Computed values

AcFeN3 (space group C2/m, No. 12)
functional: r²SCAN
Neel temperature: 64 K
mean field temperature: 993 K
Curie Weiss temperature: -1060 K
magnon bandwidth: 271 meV
fastest magnon speed: 110 km/s
slowest magnon speed: 36 km/s

RbNa3(NO3)4 (space group R32)
functional: r²SCAN
volume: 14 Å³ per atom

ordered Rb0.5Li0.5BeCl3 (space group R-3, No. 148)
functional: r2SCAN+rVV10
distance to the next valence band: 0.00 eV

Zr10GeBi6 (space group P-31m, No. 162)
functional: r²SCAN
quadrupole coupling size (Bi): 189 MHz
highest NQR line (Bi): 28.9 MHz

LaNiAl3 (space group Pnma)
functional: r²SCAN
nearest neighbours (Ni–Al): 2.35 Å
nearest neighbours (La–Al): 3.13 Å

Hf2Nb2Al3 (space group P6/mmm, No. 191)
functional: r²SCAN
plasma frequency: 3.71 eV
rms Fermi velocity: 4.56 ×10⁵ m/s
resistivity times mean free path: 17.4 ×10⁻¹⁶ Ω m²
lowest plasma frequency: 3.58 eV
highest plasma frequency: 3.96 eV
resistivity times mean free path along best axis: 17.1 ×10⁻¹⁶ Ω m²

C11H14BrNO3S (space group P-1, No. 2)
functional: r2SCAN+rVV10
mean Bader basin volume (C): 9.5 Å³
mean Bader basin volume (H): 6.4 Å³
mean Bader basin volume (O): 17.9 Å³
mean Bader basin volume (N): 13.0 Å³
mean Bader basin volume (S): 5.6 Å³
mean Bader basin volume (Br): 37.1 Å³

MgPdAl2 (space group Cmcm, No. 63)
functional: r²SCAN
remark: metallic, and in good metals electrons carry most of the heat
bulk over shear modulus: 2.34
longitudinal sound speed: 5.79 km/s
transverse sound speed: 3.02 km/s
mean sound speed: 3.38 km/s
Debye temperature: 390 K
minimum lattice thermal conductivity: 0.99 W/(m K)

SrFeIrO5 (space group P-1)
functional: r2SCAN+U
elastic constant (C44): 54.2 GPa
elastic constant (C55): 51.4 GPa
elastic constant (C66): 57.9 GPa
elastic constant (C14): -2.9 GPa
elastic constant (C15): 43.4 GPa
elastic constant (C16): -34.6 GPa

K3HBr2 (space group P-3m1, No. 164)
functional: r2SCAN+rVV10
hole mass (in the ab plane): 4.6 m_e

Nb2V3Cr (space group R-3m)
functional: r²SCAN
states at the Fermi level: 0.63 per eV per atom

AgCoF6 (space group P-1, No. 2)
functional: r2SCAN+U+rVV10
net moment: 0.0 μB per atom

C10H8Cl3NOS (space group P-1)
functional: r2SCAN+rVV10
field gradient Vzz (O): -14.6 ×10²¹ V/m²
field gradient's asymmetry (O): 0.20
quadrupole coupling size (O): 9.05 MHz
highest NQR line (O): 2.70 MHz
field gradient Vzz (N): -9.31 ×10²¹ V/m²
field gradient's asymmetry (N): 0.17

Mg3Ag3Zn2Ga (space group P-62m, No. 189)
functional: r²SCAN
elastic constant (C11): 127 GPa
elastic constant (C12): 55.5 GPa
elastic constant (C13): 42.6 GPa
elastic constant (C33): 124 GPa
elastic constant (C44): 24.2 GPa

zavaritskite (BiOF) (space group P4/nmm, No. 129)
functional: r²SCAN
electrons per atom (filled shells, F 2p): 5.7
band centre from the valence band top (filled shells, F 2p): -2.50 eV

Ti2Ni2RhIrAl2 (space group P-4m2, No. 115)
functional: r²SCAN
shear modulus: 80.1 GPa
Young's modulus: 212 GPa
Poisson ratio: 0.32
density: 8.66 g/cm³
hydrostatic bulk modulus: 200 GPa
universal anisotropy index: 1.5

Li2ZrS3 (space group C2/m)
functional: r²SCAN
energy of formation: -1.7 eV per atom

C14H14CdN6O3S2 (space group C2/c, No. 15)
functional: r2SCAN+rVV10
elastic constant (C44): 6.1 GPa
elastic constant (C55): 11.3 GPa
elastic constant (C66): 9.4 GPa
elastic constant (C15): -14.1 GPa
elastic constant (C25): -8.8 GPa
elastic constant (C35): -3.4 GPa

Ba4SrIn2 (space group R-3m, No. 166)
functional: r²SCAN
elastic constant (C11): 27.2 GPa
elastic constant (C12): 17.3 GPa
elastic constant (C13): 7.8 GPa
elastic constant (C33): 32.3 GPa
elastic constant (C44): 11.2 GPa
elastic constant (C14): -0.9 GPa

Ti4GaC2S (space group P-6m2)
functional: r²SCAN
nearest neighbours (Ti–C): 2.12 Å
nearest neighbours (Ti–S): 2.49 Å
nearest neighbours (Ti–Ga): 2.82 Å

Ba7Pd(BO3)6 (space group R-3, No. 148)
functional: HSE06
calculated band gap: 3.0 eV

NaScCrCl6 (space group C2/c, No. 15)
functional: r2SCAN+U+rVV10
other spins edge below the valence band top: 2.29 eV
other spins edge above the conduction band bottom: 0.46 eV

Na3PrTm2S6 (space group C2/m)
functional: r²SCAN
hole mass (along b): 0.97 m_e
hole mass (along a): 0.98 m_e
hole mass (normal to the ab plane): 1.9 m_e

Y2In3Ga2 (space group Cmmm, No. 65)
functional: r²SCAN
width of hyperbolic range: 0.00 eV
mean interband ε2 from 800 to 2500 nm: 38

hieratite (K2SiF6)
functional: r²SCAN
shear modulus: 11.8 GPa
Young's modulus: 30.5 GPa
Poisson ratio: 0.29
density: 2.81 g/cm³
hydrostatic bulk modulus: 24.6 GPa
universal anisotropy index: 0.01
observed: density 2.665 g/cm³ (cubic, 290 K)

Ba5In2As (space group I4/mcm, No. 140)
functional: r²SCAN
magnetisation: 0.012 T
spin polarisation at Fermi level: 51 %

LaSn2Se4 (space group Cmcm, No. 63)
functional: r2SCAN+rVV10
mean Bader charge (La): 1.82 e
mean Bader charge (Sn): 1.06 e
mean Bader charge (Se): -0.99 e

LaAuS2 (space group P21/m, No. 11)
functional: r2SCAN+rVV10
nearest neighbours (Au–S): 2.32 Å
nearest neighbours (La–S): 2.88 Å

ordered TaSe0.5S1.5 (space group P-6m2, No. 187)
functional: r2SCAN+rVV10
field gradient Vzz (Se): -4.18 ×10²¹ V/m²
field gradient's asymmetry (Se): 0.00

NaCeIn2Br6 (space group R3)
functional: r2SCAN+U
field gradient Vzz (Na): 0.168 ×10²¹ V/m²
field gradient's asymmetry (Na): 0.00
quadrupole coupling size (Na): 0.423 MHz
highest NQR line (Na): 0.212 MHz

BaHfSe3 (space group C2/c)
functional: r2SCAN+rVV10
energy of formation: -1.9 eV per atom

Ba2Au3Sn (space group Pmm2, No. 25)
functional: r²SCAN
states at the Fermi level per eV per atom of its element (Ba 5d): 0.37
states at the Fermi level per eV per atom of its element (Au 5d): 0.046
states at the Fermi level per eV per atom of its element (Sn 5s): 0.048
states at the Fermi level per eV per atom of its element (Sn 5p): 0.64